crystal, symmetry, method, mean Bader basin volume (Zr) [Å³], mean Bader basin volume (Fe) [Å³], mean Bader basin volume (Ir) [Å³], mean Bader basin volume (In) [Å³]
InIrFeZr, F-43m, DFT (r2SCAN), 13.2, 14.3, 23.4, 16.6